crystal, symmetry, system, method, workfunction [eV]
HfZnAl, Cmmm, (311) surface, r²SCAN, 4.37